Computed values

wurtzite GaN in No. 186, -1.2% biaxial strain parallel to (11-20); WC (remark: doubtful: it includes the strain energy of another functional's geometry); E(ε) − E(0): -3.368 meV/atom
PtCoGeSi in Pm, +1.5% biaxial strain in the (100) plane; PET-OMAD-S (machine-learned potential); E(ε) − E(0): 4.785 meV/atom; mean biaxial stress (tension positive): 3.653 GPa
Ge9Si7 in No. 6, +1.2% biaxial strain parallel to (100); GFN1-xTB (tight binding); E(ε) − E(0): 3.003 meV/atom; mean biaxial stress (tension positive): 1.705 GPa
GaAlAsSb in No. 156, +0.5% uniaxial strain parallel to [1-100]; DFT-PBE; E(ε) − E(0): 0.103 meV/atom; σ_uniaxial (tensile > 0): 0.325 GPa
InGe2SbS5, free-standing 2D crystal, +2.4% in-plane biaxial strain; DFT-r2SCAN; E(ε) − E(0): 9.824 meV/atom; mean normal membrane stress (tension positive): 4.409 N/m
beta-Si3N4 in No. 176, +2.4% uniaxial strain parallel to [11-20]; DFT-PBEsol; E(ε) − E(0): 5.826 meV/atom; σ_uniaxial (tensile > 0): 7.580 GPa
C15 YFe2, -3% biaxial strain parallel to (111); DFT-PBE (remark: doubtful); E(ε) − E(0): 16.88 meV/atom
molybdenum sulfide (MoS2), free-standing 2D crystal, -1.2% in-plane biaxial strain; REBO (force field); E(ε) − E(0): 5.316 meV/atom; mean normal membrane stress (tension positive): -2.506 N/m
indium selenide (In6Se7) in No. 11, -2% uniaxial strain parallel to [100]; DFT-r2SCAN; E(ε) − E(0): 1.888 meV/atom; σ_uniaxial (tensile > 0): -1.139 GPa
hafnium platinum germanide (HfPtGe2) in No. 31, +2% biaxial strain parallel to (001); PET-OMAD-S (machine-learned potential); E(ε) − E(0): 4.261 meV/atom; mean biaxial stress (tension positive): 1.351 GPa
silver arsenide (Ag5As) in No. 155, +1.6% biaxial strain parallel to (0001); PBE+D3 (remark: doubtful: it includes the strain energy of another functional's geometry); E(ε) − E(0): 1.371 meV/atom
wurtzite MgO in No. 186, under +1.5% shear between [11-20] and [1-100]; rigid-ion Morse (force field); E(ε) − E(0): 0.233 meV/atom; τ_shear: 0.413 GPa
3R-MoSe2, -1% biaxial strain parallel to (0001); PBE+D3(BJ); E(ε) − E(0): 2.878 meV/atom; mean biaxial stress (tension positive): -2.255 GPa
Bi3SbSe3Te3 in No. 160, under +4.5% shear between [11-20] and [1-100]; r2SCAN+D4; E(ε) − E(0): 5.614 meV/atom; τ_shear: 1.263 GPa
orthorhombic tridymite (SiO2) in No. 20, uniaxial [100] strain of +1.5%, laterally clamped; DFT-PBE; E(ε) − E(0): 0.527 meV/atom; σ_uniaxial (tensile > 0): 0.923 GPa
copper sulfide (Cu2S) in No. 224, +3% biaxial strain parallel to (001); DFT-r2SCAN; E(ε) − E(0): 1.379 meV/atom; mean biaxial stress (tension positive): 0.413 GPa
KAuS5 in Ibam, +1.2% shear strain between [010] and [001]; DFT-PBE; E(ε) − E(0): 0.047 meV/atom; τ_shear: 0.052 GPa
hafnium titanium iridium silicide (Hf2Ti5IrSi8) in No. 6, +2.4% biaxial strain parallel to (010); PET-OMat-S (machine-learned potential); E(ε) − E(0): 12.84 meV/atom; mean biaxial stress (tension positive): 5.199 GPa
GeSi2N4 in No. 74, +0.8% biaxial strain parallel to (001); DFT-PBE; E(ε) − E(0): 1.778 meV/atom; mean biaxial stress (tension positive): 3.880 GPa
Bi2Se2Te, free-standing 2D crystal, -1.6% in-plane biaxial strain; DFT (LDA); E(ε) − E(0): 4.153 meV/atom; mean normal membrane stress (tension positive): -1.384 N/m
VO2(B) in C2/m, -0.8% biaxial strain in the (001) plane; PET-OMat-S (machine-learned potential); E(ε) − E(0): 1.181 meV/atom; mean biaxial stress (tension positive): -2.038 GPa
Ge2SiN4 in No. 9, (100) plane strained biaxially by +3%, remaining dimensions unchanged; PET-MAD-S 1.6 (machine-learned potential); E(ε) − E(0): 31.70 meV/atom; mean biaxial stress (tension positive): 14.99 GPa
CrB-type YSi in No. 63, (100) plane strained biaxially by +2.4%, remaining dimensions unchanged; MACE-MPA-0 (machine-learned potential); E(ε) − E(0): 13.72 meV/atom; mean biaxial stress (tension positive): 4.061 GPa
Hf2Zr2NbC3N2 in Imm2, -4.5% biaxial strain in the (100) plane, other dimensions held; PET-OMat-S (machine-learned potential); E(ε) − E(0): 103.3 meV/atom; mean biaxial stress (tension positive): -33.47 GPa
BaPI in No. 9, +1.6% biaxial strain parallel to (010); DFT-PBE; E(ε) − E(0): 2.419 meV/atom; mean biaxial stress (tension positive): 0.655 GPa
tantalum niobium vanadium nitride (TaNbVN3) in No. 156, uniaxial [0001] strain of +3%, laterally clamped; PET-OMat-S (machine-learned potential); E(ε) − E(0): 19.57 meV/atom; σ_uniaxial (tensile > 0): 19.69 GPa
CoAu2Cu intermetallic in No. 12, under +4.5% shear between [100] and [010]; PET-OMat-S (machine-learned potential); E(ε) − E(0): 3.603 meV/atom; τ_shear: 1.706 GPa
AlGaB2N4 in No. 38, +2% uniaxial strain parallel to [001]; MACE-MPA-0 (machine-learned potential); E(ε) − E(0): 2.840 meV/atom; σ_uniaxial (tensile > 0): 5.622 GPa
nitratine (NaNO3) in R-3c, +0.75% shear strain between [0001] and [11-20]; DFT-PBEsol; E(ε) − E(0): 0.054 meV/atom; τ_shear: 0.106 GPa
In2TeS in Fmmm, -1% biaxial strain in the (001) plane; DFT-r2SCAN; E(ε) − E(0): 1.174 meV/atom; mean biaxial stress (tension positive): -0.605 GPa
VSe in Cmcm, +3% biaxial strain in the (001) plane; MACE-MPA-0 (machine-learned potential) (remark: doubtful: it relaxed to a cell whose proportions differ from the given one's by over 8%); E(ε) − E(0): 7.458 meV/atom; mean biaxial stress (tension positive): 2.197 GPa
CdHgSSe in No. 160, -3% biaxial strain parallel to (0001); revPBE; E(ε) − E(0): 14.13 meV/atom; mean biaxial stress (tension positive): -2.687 GPa